DFT results

| Crystal | System | Theory | Result |
|---|---|---|---|
| activated complex through which Ni(CH3)Cl and Al(CH3)3 exchange ligands in the gas phase to form Ni(CH3)2 and Al(CH3)2Cl | triplet PES, step 2/2 | ωB97X-D3(BJ) | imaginary frequency ν‡ (absolute value) 44 cm^-1; Hirshfeld partial charge summed over the first reactant's atoms 0.01 e; sum of atomic spin populations over the first reactant 1.88 |
| the transition state of the gas-phase protolysis Ni(CH2CHCH2)Cp + (CH3)3CNH2 → Ni((CH3)3CNH)Cp + CH3CHCH2 | singlet path | ωB97X-D3(BJ) | imaginary frequency ν‡ (absolute value) 1318 cm^-1; Hirshfeld partial charge summed over the first reactant's atoms -0.02 e |